DFT results

When Sn₂BaGe in I4̄2m, tetragonal is calculated with MS-PBEl (remark: doubtful: it includes the strain energy of another functional's geometry), the formation energy is -0.42 eV per atom.
We ran r2SCAN+D3(BJ) on SiSbTe₃ in R3̄, rhombohedral and found that its formation energy is -0.14 eV per atom.
When Pd₄Ti₃ in I4/mmm, tetragonal is calculated with PET-OMAD-S (machine-learned potential), the formation energy is -0.59 eV per atom.
We ran MACE-MPA-0+D3(BJ) (machine-learned potential) on a sheet of GaAlSe3 in C2/m (1 layer) and found that its formation energy is -0.59 eV per atom.
When La₄MgCaSe₂S₄ in Pm, monoclinic is calculated with PET-OMat-S (machine-learned potential), the formation energy is -1.93 eV per atom.
We ran r2SCAN meta-GGA on CuMn₂As₂O₈ in P1̄, triclinic and found that its formation energy is -1.52 eV per atom.
When ZnCaAsH in R3̄m, rhombohedral is calculated with DFT-LDA (remark: doubtful: it includes the strain energy of another functional's geometry), the formation energy is -0.74 eV per atom.
When Zn₂RhBa in R3m, rhombohedral is calculated with HSE06 hybrid DFT (remark: doubtful: it includes the strain energy of another functional's geometry), the formation energy is -0.39 eV per atom.
We ran HSE06 hybrid DFT on ScNiP in Pnma (remark: doubtful: it includes the strain energy of another functional's geometry) and found that its formation energy is -1.34 eV per atom.
When Cu₃Ir in P6₃/mmc, hexagonal is calculated with SevenNet-l3i5 (machine-learned potential), the formation energy is 0.19 eV per atom.
We ran MACE-MPA-0 (machine-learned potential) on 12R-Ru₃ZrBa₄O₁₂ and found that its formation energy is -2.30 eV per atom.
We ran vdW-DF on AuCuBa₂As₂ in C2/m, monoclinic (remark: doubtful: it includes the strain energy of another functional's geometry) and found that its formation energy is -0.90 eV per atom.